Calculated properties

InAlB2Sb4 [Cm], -2% biaxial strain in the (001) plane / PBEsol / density of states within about 0.2 eV of the Fermi level: 0.139 states/eV per atom / energy relative to the unstrained cell: 7.456 meV/atom / mean in-plane stress, positive in tension: -2.482 GPa
ordered PbZnS0.5Te1.5 [Pm] / PW91 (remark: doubtful: it includes the strain energy of another functional's geometry) / formation energy: -0.39 eV per atom
SrGa2H2 [P-3m1] / LAK (remark: doubtful: it includes the strain energy of another functional's geometry) / formation energy: -0.49 eV per atom
ordered GeS0.5Se0.5, free-standing 2D crystal, +1.2% biaxial strain in its plane / revTPSS / electron affinity: 3.36 eV